First-principles data

free-standing (-111) slab of monoclinic (P21/c) HfO2 with 6 cation layers, bare, doped with 2 Sc for Hf and 1 O vacancy per 44 Å² cell, dopants in the second cation layer / r²SCAN+rVV10 (remark: not checked against measurements; includes a move of the O vacancy to the surface) / Sc doping energy relative to bixbyite Sc2O3 as reactant and monoclinic HfO2 as product 0.445 eV per Sc / doping-induced change in the vacuum level difference (dopant-side surface minus opposite surface) -0.72 eV